* Si (P2221, orthorhombic), neutral single vacancy (site 3 of 7), 72-atom cell, from the pure elements: BEEF-vdW (remark: doubtful: it includes the strain energy of another functional's geometry) formation energy 3.57 eV
* Zr2Co3Al (P63/mmc, hexagonal): r²SCAN+SOC (remark: doubtful: the average over energy may be far from the value at the Fermi level itself, and can even change the other way) density of states within about 0.4 eV of the Fermi level 0.871 states/eV per atom
* Sr2CaPt4Ga3 (C222, orthorhombic), Ni-for-Pt substitution (site 3 of 3), 1 in 12: GGA-PBEsol substitution energy 1.58 eV
* Mg3ZnCd6S2Te8 (P1, triclinic): vdW-DF2 (remark: doubtful: it includes the strain energy of another functional's geometry) formation energy -0.67 eV per atom
* TiMo6Al (C2/m), neutral Mo vacancy (next to 2 Al, 4 Mo and 2 Ti), 24-atom cell: DFT-LDA density of states within about 0.4 eV of the Fermi level 0.791 states/eV per atom
* SrPbSe2(11-20) slab (R-3m, rhombohedral), 4.4 Å film: MS0 calculated band gap 2.59 eV
* Ba2Ga3Si (Fmmm, orthorhombic), In-for-Si substitution, 1 in 4: r²SCAN density of states within about 0.4 eV of the Fermi level 0.455 states/eV per atom
* CaTiN2(100) slab (Pmmn, orthorhombic), 5.4 Å film: r²SCAN+rVV10 ionization potential 3.75 eV
* Co3AuSb12 (R-3, rhombohedral), neutral Co-on-Sb antisite (next to 1 Au, 1 Co and 2 Sb), 32-atom cell, from the pure elements: GGA-PBEsol formation energy 2.02 eV
* ordered Sn0.4Ge0.2Si0.4 (C2/m, monoclinic), As-for-Ge substitution, 1 in 6: MACE-MPA-0 (machine-learned potential) substitution energy -0.17 eV
* BaGaAlTe4(100) slab (P4/nbm, tetragonal), 8.4 Å film: BEEF-vdW surface energy 0.24 J/m²
* NaC (Immm), (010) surface, 13.5 Å film: r²SCAN+D3(BJ) ionization potential 5.41 eV
* TeSO4 (Cc, monoclinic), neutral Li at an interstitial site, 24-atom cell, from the pure elements: r²SCAN+rVV10 (remark: doubtful: it includes the strain energy of another functional's geometry) formation energy -1.26 eV
* Sb4Te3 (C2/m, monoclinic), Mo-for-Sb substitution (site 4 of 4), 1 in 24: HSE calculated gap between filled and empty levels 0.051 eV, net spin moment of the cell 3 μB, largest spin moment on one atom 2.497 μB
* Pd3Se2 (Cmcm, orthorhombic): r²SCAN density of states within about 0.2 eV of the Fermi level 0.592 states/eV per atom
* Cu2SiSSe2(100) slab (Cmc21, orthorhombic), 11.4 Å film: GGA-PBEsol calculated smallest direct gap 1.332 eV
* Ta6RhSb (P-4m2): GGA-PBEsol density of states within about 0.4 eV of the Fermi level 0.755 states/eV per atom
* InAsP2Se6 (P21): HSE density 4.191 g/cm³, mean distance to the nearest neighbour 2.302 Å, lattice constant a 6.844 Å, lattice constant b 8.297 Å, lattice constant c 10.14 Å, β of the conventional cell 93.05 °
* CuAlTe2 (I-42d), Cr substituting for Cu, 1 in 8: GGA-PBEsol substitution energy 1.39 eV
* TaAu, (101) film, about 12 Å thick ({111} on the underlying cubic axes): GGA-PBEsol density of states within about 0.2 eV of the Fermi level 0.738 states/eV per atom
* NaCdAs (F-43m), (110) surface, 4.6 Å film: GGA-PBEsol surface energy 0.33 J/m²
* Cr4Al5 (I4/mmm, tetragonal): PET-OMat-S (machine-learned potential) formation energy 0.02 eV per atom
* TaSe3 (P21/m, monoclinic), Cu-for-Ta substitution (site 2 of 2), 1 in 8: HSE (remark: doubtful: it includes the strain energy of another functional's geometry) substitution energy 3.89 eV
* L12 ZrAl3(111) slab (Pm-3m, cubic), 9.4 Å film: HSE calculated band gap 0.00 eV [experiment: bulk ZrAl3 (tetragonal, I4/mmm): band gap 0 eV (a metal, no gap)]
* chalcopyrite-type ZnGeP2: LC-ωPBE calculated widest gap near the Fermi level 6.278 eV, calculated gap between filled and empty levels 6.278 eV [experiment: band gap 2.2 eV (chalcopyrite, 298 K)]
* RaCoO6At (P312), (11-20) surface, 5.2 Å film: DFT-LDA (remark: doubtful: it includes the strain energy of another functional's geometry) surface energy 0.64 J/m²
* Ge9C (Cm, monoclinic), neutral Ge self-interstitial, 30-atom cell: GFN1-xTB (tight binding) density of states within about 0.4 eV of the Fermi level 0.183 states/eV per atom
* MnAl6Si2(10-10) slab (P-62m, hexagonal), 11.8 Å film: r²SCAN surface energy 0.92 J/m²
* La4Ga3Sn (Pmm2, orthorhombic), Cd-for-Ga substitution (site 1 of 3), 1 in 12: HSE substitution energy 1.02 eV
* wurtzite MgTe (P63mc), Sn substituting for Mg, 1 in 24: GGA-PBEsol calculated widest gap near the Fermi level 1.468 eV, calculated gap between filled and empty levels 1.468 eV [experiment: undoped MgTe (β, wurtzite, P63mc): band gap 3.49 eV (direct)]
* Ta7PbW8 (Amm2, orthorhombic), middle pair: r²SCAN shortest distance between the two Pb atoms 4.554 Å
* Nb2MoReSe8 (Pmm2), neutral Re-on-Se antisite (site 2 of 4), 24-atom cell, from the pure elements: r²SCAN+SOC (remark: doubtful: it includes the strain energy of another functional's geometry) formation energy 4.57 eV